Calculated properties

[r2SCAN] Ir2PdAl3 in P4/mmm: intensity reflection coefficient at 450 nm = 39 %, intensity reflection coefficient at 550 nm = 50 %, intensity reflection coefficient at 633 nm = 54 %, intensity reflection coefficient at 650 nm = 56 %
[r2SCAN] tetragonal Mg₄Ir₃Cu in I4/mmm: d_NN(Mg–Ir) = 2.66 Å, d_NN(Mg–Cu) = 2.69 Å
[r2SCAN] monoclinic Hf₂CoGa in P2₁/m: free-carrier plasma frequency = 2.32 eV, Fermi velocity v_F (rms) = 2.70 ×10⁵ m/s, bulk resistivity × electron mean free path = 26.5 ×10⁻¹⁶ Ω m², minimum plasma energy ħω_p = 2.11 eV, maximum plasma frequency = 2.51 eV, ρ × λ (best axis) = 23.3 ×10⁻¹⁶ Ω m²
[r2SCAN] orthorhombic Hf₄AgAuN₂ in Amm2: computed electronic band gap = 0.00 eV